formula & space group & system & method & remark & result \\
\hline
HfCrPt4 & Pmmm & - & PBEsol+DMFT & not the ground state & largest lasting moment of a d shell in the paramagnet 3.070 μB; largest instantaneous moment of a d shell 3.435 μB \\
CsBeAs & C2/m & - & PBEsol & - & lowest optical phonon at the zone centre (negative if imaginary) 37.63 cm⁻¹; mean electronic relative permittivity 6.361; long-wavelength refractive index (mean over directions) 2.522 \\
Fe2CoNi & F222 & - & PBEsol+DMFT & - & largest lasting moment of a d shell in the paramagnet 1.720 μB; largest instantaneous moment of a d shell 2.341 μB; mass enhancement of the quasiparticles 3.209 \\
In2Al2N3As & Pmm2 & - & r2SCAN & without LO-TO splitting & highest zone-center phonon frequency 613 cm-1 \\
SrMg2As2 & P-3m1 & - & PBEsol & - & lowest optical phonon at the zone centre (negative if imaginary) 106.4 cm⁻¹; mean lattice thermal conductivity at 300 K 7.218 W/(m K); lattice thermal conductivity across the c axis at 300 K 7.373 W/(m K); lattice thermal conductivity along the c axis at 300 K 6.907 W/(m K); mean lattice thermal conductivity at 300 K with a single isotope of each element 7.301 W/(m K) \\
MgZn4Se2Te3 & I-4m2 & - & PBEsol & - & calculated smallest direct gap 1.130 eV \\
Sr2CdP2 & Cmc2_1 & - & MS0 & - & formation energy -1.0 eV/atom \\
In3AlP3Bi & Cm & - & HISS & - & mean electron effective mass 0.09 m_e \\
LuAlO3 & R3c & - & PBEsol & - & formation energy -3.3 eV/atom \\
MgCdHg2Te4 & Pm & - & PBEsol & doubtful: the gap is so narrow that the bands may be inverted & hole mass (harmonic mean over directions) 0.097 m_e \\
HgCdS2 & Cm & - & PET-OMat-S+D3(BJ) (machine-learned potential) & without LO-TO splitting & highest zone-center phonon frequency 292 cm-1 \\
BaHfV2O8 & P-3m1 & +2% biaxial strain in the (10-10) plane & PET-MAD-S 1.6 (machine-learned potential) & - & volume 17 Å³/atom \\